First-principles data

mBEEF gives a (100)-oriented surface of tetragonal Ag2AlBSe4 [I-4, tetragonal] (14.4 Å film) an electron affinity χ of 4.90 eV.
PBEsol predicts that a (100)-oriented surface of monoclinic ZnSb2 [P21/c, monoclinic] (9.8 Å film) has an electron affinity χ of 3.81 eV.
LDA predicts that the (11-20) surface of MgCd3STe3 [P3m1] (8.9 Å film) has an electron affinity χ of 4.02 eV.
HSE06 predicts that a (10-10)-oriented surface of hexagonal FrSnAs [P63mc, hexagonal] (7.3 Å film) has an electron affinity χ of 2.26 eV.
PBEsol predicts that a (10-10)-oriented surface of trigonal Sr2CaO3 [P-3m1, trigonal] (9.2 Å film) has an electron affinity χ of 2.07 eV.
HSE06 gives a neutral H vacancy in a sheet of VSe2H (48-atom cell) an electron affinity χ of 4.56 eV.
LDA gives a (010)-oriented surface of monoclinic CaH2PbO2Br2 [Cm, monoclinic] (5.8 Å film) an electron affinity χ of 3.65 eV.
LDA predicts that a sheet of monoclinic Hf3TiS5Se3 [Cm, monoclinic] (2 layers) has an electron affinity χ of 5.70 eV.